HSE06 on r2SCAN geometries predicts that a Zn atom (neighbours O at 1.94, 1.96 and 2.10 Å; nearest metal In at 2.94 Å; 4.8 Å from the defect) with the most spin in its sphere at an O vacancy holding one H (charge 0; as H on metal; the missing O was bonded to 1 In and 2 Zn; nearest metals Zn at 1.8 Å, In at 2.2 Å, Zn at 2.5 Å, Zn at 2.8 Å and Zn at 3.0 Å) in a-InGaZnO (In:Ga:Zn = 1:3:6) (remark: a learned potential made the glass; it may ionize in a larger cell; this form is never the stable one in HSE06) has a net s spin on the atom (in its PAW sphere) of 0.074 electrons, a net p spin on the atom (in its PAW sphere) of 0.053 electrons and a net d spin on the atom (in its PAW sphere) of -0.001 electrons.

RPBE//rev-vdW-DF2 predicts that the reaction SiH2Cl2* → SiH2Cl* + Cl* on Co/Si-terminated CoSi(100) precovered with 20.5 Co per nm² (1.17 nm² cell) (remark: an adsorbed state may be short-lived; the saddle is mainly another motion than the bond's breaking; further bonds break past the saddle) has a reverse activation barrier from the separately adsorbed products of 2.25 eV.